harmonic transition-state theory on RPBE//rev-vdW-DF2 predicts that the reaction cyclo[C(CHC)CH(O)CHCHCHCH]* + O* → cyclo[C(CHC)CH(O)CCHCHCH]* + OH* on Ru(10-15) has a log10(kf/s⁻¹) at 200 °C, per site at unit coverages of -9.8, a log10(kf/s⁻¹) at 300 °C, per site at unit coverages of -5.9, a log10(kf/s⁻¹) at 400 °C, per site at unit coverages of -3.1 and a log10 of the reverse rate constant in s⁻¹ at 300 °C, per site at unit coverages of 3.9. harmonic transition-state theory on r2SCAN+rVV10//rev-vdW-DF2 predicts that the reaction CH3NC* + O* → CH2NC* + OH* on Mo(111) (remark: the same calculation in rev-vdW-DF2 missed its lab check on barriers) has a log10(kf/s⁻¹) at 200 °C, per site at unit coverages of 0.2, a log10(kf/s⁻¹) at 300 °C, per site at unit coverages of 2.3, a log10(kf/s⁻¹) at 400 °C, per site at unit coverages of 3.7 and a log10 of the reverse rate constant in s⁻¹ at 300 °C, per site at unit coverages of 6.5. harmonic transition-state theory on RPBE//rev-vdW-DF2 predicts that the reaction cod* → cyclo[CH2CH2CHCHCH2CHCHCH]* + H* on Rh(111) (cod: 1,5-cyclooctadiene) has a base-10 logarithm of the forward reaction rate constant in s⁻¹ at 200 °C of 10.1, a base-10 logarithm of the forward reaction rate constant in s⁻¹ at 300 °C of 10.6, a base-10 logarithm of the forward reaction rate constant in s⁻¹ at 400 °C of 11.0, a log10 of the reverse rate constant in s⁻¹ at 300 °C, per site at unit coverages of 5.7 and a log10 of the reaction probability per gas-surface collision at 300 °C of -8.4. harmonic transition-state theory on RPBE//rev-vdW-DF2 gives the dissociation of adsorbed Mo(CH3NCH2) into adsorbed Mo and adsorbed CH3NCH2 on the Si-terminated (112) surface of tetragonal MoSi2 (remark: no saddle was found on the path) a base-10 logarithm of the forward reaction rate constant in s⁻¹ at 200 °C of -0.1, a base-10 logarithm of the forward reaction rate constant in s⁻¹ at 300 °C of 2.5, a base-10 logarithm of the forward reaction rate constant in s⁻¹ at 400 °C of 4.4 and a log10 of the reverse rate constant in s⁻¹ at 300 °C, per site at unit coverages of 9.4. harmonic transition-state theory on r2SCAN+rVV10//rev-vdW-DF2 predicts that the reaction Ti(N(CH3)2)2(Cp)* → Ti(N(CH3)2)2* + (Cp)* on Si-terminated C49-TiSi2(021) (axes a < c < b) (remark: the same calculation in rev-vdW-DF2 missed its lab check on barriers; only an estimate, as no saddle converged) has a base-10 logarithm of the forward reaction rate constant in s⁻¹ at 200 °C of -2.6, a base-10 logarithm of the forward reaction rate constant in s⁻¹ at 300 °C of 0.1, a base-10 logarithm of the forward reaction rate constant in s⁻¹ at 400 °C of 2.1 and a log10 of the reverse rate constant in s⁻¹ at 300 °C, per site at unit coverages of 0.9. harmonic transition-state theory on r2SCAN+rVV10//rev-vdW-DF2 predicts that the reaction SiOC(CH3)(CHC(CH3)(O))* → acac* + Si* on Ir(211) (acac: acetylacetonate) (remark: the same calculation in rev-vdW-DF2 missed its lab check on barriers; a much lower path may exist; an earlier saddle may be higher; no saddle, and the path may rise further) has a base-10 logarithm of the forward reaction rate constant in s⁻¹ at 200 °C of -2.1, a base-10 logarithm of the forward reaction rate constant in s⁻¹ at 300 °C of 0.6, a base-10 logarithm of the forward reaction rate constant in s⁻¹ at 400 °C of 2.5 and a log10 of the reverse rate constant in s⁻¹ at 300 °C, per site at unit coverages of 2.0.